At the r2SCAN+D4 level, the neutral B vacancy (site 2 of 2) in LuCa4B3O10 in Cm (36-atom supercell) shows a net magnetic moment of the simulation cell (spin only) of 1 μB and a maximum local spin moment of 0.464 μB.
According to HSE, the neutral Ga vacancy in Al5Ga2BAs8 in Fmm2 (32-atom cell, μi = μi(pure element)) (remark: doubtful: it includes the strain energy of another functional's geometry) has a ΔEf of 4.37 eV.
According to GGA-PBEsol, Rh3NbTi2 in P4/mmm has an atomic volume of 14.7 Å³/atom.
At the r2SCAN+D4 level, the neutral Rb vacancy in HgRbCsTe in F-43m (32-atom cell, μi = μi(pure element)) (remark: doubtful: it includes the strain energy of another functional's geometry) shows a ΔEf of 2.62 eV.
At the MS2 level, the HfLa2MgO6(11-20) surface in R-3 (11.4 Å thick film) shows an electron affinity χ of 1.81 eV.
According to GGA-PBEsol, a (100)-oriented film of Sc5GeS5 (slab thickness of about 11 Å, surface indexed in the ordered cell) has a work function of 3.75 eV.
At the HSE level, ZnCdSeTe in Cc shows a minimum nearest-neighbour distance of 2.488 angstrom.
According to DFT-LDA, the neutral Sc vacancy in CrSc2SbO8 in Cmmm (24-atom supercell) (remark: doubtful) has a net magnetic moment of the simulation cell (spin only) of 0.097 μB and a maximum local spin moment of 0.018 μB.
At the OFR2 level, Au4Ag4Li3 in Cm (remark: doubtful: it includes the strain energy of another functional's geometry) shows a formation energy from the elements of -0.27 eV per atom.
At the HSE level, a neutral Sn-on-Ge antisite (site 5 of 9) in Sn3Ge9Si2 in P1 (28-atom supercell) shows a calculated widest DOS gap near the Fermi level EF of 0.569 eV and a calculated occupied-unoccupied gap of 0.569 eV.
According to HISS, the ZnTe(11-20) surface in P6_422 (11.4 Å thick film) has a calculated Eg (direct) of 1.425 eV. Experiment gives bulk ZnTe (F-43m) a band gap of 2.2 eV (approximate).
At the r²SCAN level, the neutral O vacancy (next to 1 Co and 1 Ge) in CoSr2Ge2O7 in P-42_1m (48-atom supercell) shows a net magnetic moment of the simulation cell (spin only) of 12 μB and a maximum local spin moment of 2.543 μB.
According to HSE, RuSeTe in P2_1/c has a minimum nearest-neighbour distance of 2.498 angstrom.
According to SevenNet-0 (machine-learned potential), YAl in Pm-3m has an atomic volume of 23.5 Å³/atom.
According to HSE, the AlCrF6(11-20) surface in R-3 (9.9 Å thick film) has a mean nearest-neighbor separation of 1.779 angstrom, a vertical distance between the film's topmost and bottommost nuclei of 10.51 angstrom and a minimum nearest-neighbour distance of 1.644 angstrom.
According to r2SCAN+SOC, YLu3Si4 in Cm has an atomic volume of 20.3 Å³/atom.
At the r2SCAN+SOC level, the neutral H interstitial in Sn2AgPdLa in P4/nmm (30-atom cell, μi = μi(pure element)) (remark: doubtful: it includes the strain energy of another functional's geometry) shows a ΔEf of 0.37 eV.
According to r²SCAN, the neutral P vacancy (next to 3 Al and 3 In) in AlIn3P4 in R-3m (32-atom supercell) has a DOS near EF (about ±0.4 eV) of 0.290 states/eV per atom.
At the rev-vdW-DF2 level, a neutral Ge interstitial in Ba2Ag4SnGe3 in P-4m2 (30-atom cell, from the pure elements) (remark: doubtful: it includes the strain energy of another functional's geometry) shows a ΔEf of 1.74 eV.
At the r²SCAN level, the CoRh4(0 0 1) surface in C2/m (11.2 Å thick film) shows a magnetic moment of 0.90 μ_B/atom.
At the SG4 level, Mo2Nb3 in I4/mmm shows a DOS near EF (about ±0.4 eV) of 0.801 states/eV per atom.
At the GGA-PBEsol level, the AgTi3S6(11-20) surface in R-3 (8.8 Å thick film) shows a work function of 5.39 eV.
At the optB88-vdW level, substitutional Re on the W site in W2B in I4/mcm (on 1 of 16 sublattice sites) (remark: doubtful: it includes the strain energy of another functional's geometry) shows an energy of substitution of 0.14 eV.
At the r²SCAN level, the neutral Mg self-interstitial in In3RhMg2 in Pmma (24-atom supercell) shows a largest displacement of a host atom of 0.648 angstrom.
According to r²SCAN, the neutral Mg vacancy in Ga5Mg in C2/m (36-atom supercell) has a DOS near EF (about ±0.4 eV) of 0.345 states/eV per atom.
According to HSE, substitutional Li on the Co site in A15 CoV3 (on 1 of 8 sublattice sites) has an energy of substitution of 2.42 eV.
According to HISS, the CuPd2Fe(1 0 0) surface in I4/mmm (3.9 Å thick film) (remark: doubtful: the cells may be in different spin or electronic states, so their differences needn't come from the stated change) has a magnetic moment of 1.00 μ_B/atom.
At the MACE-MPA-0 (machine-learned potential) level, FeKAs in P4/nmm shows an elastic modulus C44 of 2.70 GPa and a Voigt-Reuss-Hill Poisson ratio ν_VRH of 0.292.
At the HSE level, O substituting for N in CaNiCN in P4/nmm (1 in 8) shows an energy of substitution of -1.95 eV.
At the PET-OMat-S (machine-learned potential) level, a neutral Mo-on-Ta antisite in Pt2Co4MoTa in Amm2 (32-atom cell, μi = μi(pure element)) shows a ΔEf of 1.16 eV.
According to r2SCAN+rVV10, substitutional vanadium on the Ti site in D019 InTi3 (on 1 of 18 sublattice sites) has a DOS near EF (about ±0.4 eV) of 1.069 states/eV per atom.
According to HSE, the InRuSc(10-10) surface in P-62m (10.9 Å thick film) has a calculated bandgap of 0.00 eV.